Computed values

| formula | symmetry | theory | crystal density [g/cc] | formation energy with respect to competing phases [meV per atom] | D(E_F) [per eV per atom] |
|---|---|---|---|---|---|
| Sn4Ti6Ho | R-3m | r2SCAN+rVV10 | 7.02 | -23 | 0.66 |